Formula, Space group, Case, Method, Remark, Result
wet-etch step in which H3PO4 in water breaks the Sn-O bond of the SnO2 cluster model Sn(OH)3-OSn(OH)3, -, "2 further explicit waters, etchant at 1 mol/L, a path on which the metal first binds the new group", ωB97M-V/SMD//B3LYP-D4, "this method missed its lab check; the change with temperature is unreliable; rough, as its top isn't a saddle; the metal has fewer neighbors than in many solids, so may react far more easily than its film; the metal may hold too few waters; ωB97M-V's barriers on metals are below measured ones; forms with a further bridge, which can be much lower, were left out", Gibbs free energy barrier at 80 °C (largest rise from the reactants or any preceding minimum) 51.8 kJ/mol; common logarithm of the transition-state theory (TST) rate per bond per second in 1 molar etchant at 80 °C 5.2; Gibbs free energy barrier at 160 °C (largest rise from the reactants or any preceding minimum) 51.7 kJ/mol; common logarithm of the transition-state theory (TST) rate per bond per second in 1 molar etchant at 160 °C 6.7
ruthenium (Ru), #194, substitutional Os atom (Os_Ru), optB86b-vdW on r²SCAN geometries, not checked against measurements, solution energy of Os relative to bulk Os -0.03 eV